First-principles data

Within PET-MAD-S 1.6+D3(BJ) (machine-learned potential), rutile (titanium dioxide) (shear strain of +1.8% between the [110] and [001] directions) is found to have a ΔE vs. the undeformed cell of 1.242 meV/atom and a shear stress of 2.181 GPa.

Within AM05, V6PtAl (space group Pm-3) is found to have a DOS within ~0.2 eV of EF of 1.401 states/eV per atom.

Within HSE06 hybrid DFT, rhombohedral CdLiTeI (space group R3m, no. 160) is found to have a calculated bandgap of 2.3 eV.

tetragonal Ga5NiLa (space group P4/mmm, no. 123) was studied in DFT (PBEsol), where its ΔEf equals -0.5 eV/atom.

orthorhombic TiMgN2 (space group Pmmn, no. 59) was studied in DFT-LDA, where its hole effective mass (harmonic mean over directions) equals 0.467 m_e.

tetragonal CdTaHf (space group P4/nmm, no. 129) (keeping the HfTaAg lattice) was studied in r2SCAN meta-GGA, where its DOS within ~0.2 eV of EF equals 0.633 states/eV per atom, its direction-averaged ωp equals 4.177 eV, its ab-plane unscreened plasma frequency equals 4.731 eV, its c-axis Drude plasma frequency equals 2.755 eV, its direction-averaged ρλ equals 13.51 10⁻¹⁶ Ω m² and its resistivity–mean free path product in the basal plane equals 10.85 10⁻¹⁶ Ω m².

cubic RhScLiAs (space group F-43m, no. 216) was studied in r2SCAN meta-GGA, where its mean atomic volume equals 15 Å^3/atom.

Within HISS, tetragonal AgZn3Ca6Ba2 (space group I4mm, no. 107) is found to have a DOS within ~0.4 eV of EF of 0.719 states/eV per atom and a mixing energy relative to BaCa3Zn2 and BaCa3Ag2 in the P4mm structure of -0.141 meV/atom.

orthorhombic AlCuNi (space group Imma, no. 74) (keeping the TiCuAl lattice) was studied in EAM (force field), where its minimum optical phonon frequency ω_min at the Γ point (imaginary modes negative) equals -125.5 cm^-1.

trigonal Cu2CaAs2 (space group P-3m1, no. 164) (keeping the CaMn2As2 lattice) was studied in MS-B86bl, where its DOS within ~0.2 eV of EF equals 0.734 states/eV per atom.

Within r2SCAN meta-GGA, monoclinic aluminum niobate (-1.5% [010] uniaxial strain) (remark: doubtful: two programs disagree under PBEsol) is found to have a shortest O–neighbor distance in the first coordination shell of 1.793 Å.

Within r2SCAN meta-GGA, rhombohedral AgBa2Sb (space group R3m, no. 160) is found to have a hole effective mass (harmonic mean over directions) of 0.921 m_e.

Within HSE06 hybrid DFT, Cu5Al (space group P-62m) (remark: doubtful: it includes the strain energy of another functional's geometry) is found to have a ΔEf of -0.1 eV/atom.

trigonal Zn2CuY3 (space group P-3m1, no. 164) (keeping the Y3AuZn2 lattice) was studied in DFT-LDA, where its DOS within ~0.2 eV of EF equals 1.078 states/eV per atom.

trigonal AlGaSeS (space group P3m1, no. 156) (ε_biax = -3% in the (0001) plane) was studied in r²SCAN+D3(BJ), where its cell parameter a equals 3.557 Å, its lattice parameter c equals 8.077 Å, its calculated density equals 3.898 g/cm3, its average distance from each atom to its closest neighbor equals 2.353 Å, its shortest Se–neighbor distance in the first coordination shell equals 2.409 Å and its maximum distance from Se to its first-shell neighbors equals 2.409 Å.

Within DD-r²SCANH+SOC, tetragonal W2BiAuO8 (space group I-4, no. 82) is found to have a calculated bandgap of 2.6 eV.

Within DFT (PBEsol), trigonal Ag2Cu3Ni (space group P-3m1, no. 164) (+2% [0001] uniaxial strain) (remark: without LO-TO splitting) is found to have a highest-frequency Γ mode without LO–TO splitting of 262 cm^-1.

orthorhombic CdCs2S2 (space group Ibam, no. 72) was studied in r2SCAN meta-GGA, where its CBM effective mass equals 0.31 m_e.

Within BEEF-vdW, rhombohedral SnCaSe2 (space group R-3m, no. 166) is found to have a calculated smallest direct gap of 1.121 eV.

tetragonal ZnIr2V (space group P4/mmm, no. 123) (P = 4 GPa) was studied in DFT (PBEsol), where its minimum optical phonon frequency ω_min at the Γ point (imaginary modes negative) equals 92.33 cm^-1.

Within HSE06 hybrid DFT, VWSb4 (space group Cm) is found to have a calculated bandgap of 0.0 eV.

Within r2SCAN meta-GGA, tetragonal PtCaN (space group P4/mmm, no. 123) is found to have a basal-plane ρe-ph at 300 K of 43.22 μΩ-cm, a 300 K lattice-scattering resistivity along c of 1.597 μΩ-cm and an electronic mean free path at T = 300 K of 28.32 nm.

Within SevenNet-0 (machine-learned potential), hexagonal In3Ti4 (space group P6/mmm, no. 191) is found to have a second-order elastic constant C44 of 53.65 GPa, a Hill-averaged Poisson ratio of 0.310, a polycrystalline longitudinal sound velocity of 5.664 km/s, a transverse elastic wave velocity in the polycrystal of 2.974 km/s and a θD^el of 367.7 K.

Within optB86b-vdW, HfAuCu (space group P4/nmm) (on the lattice of HfPdCu) is found to have a DOS within ~0.2 eV of EF of 0.462 states/eV per atom.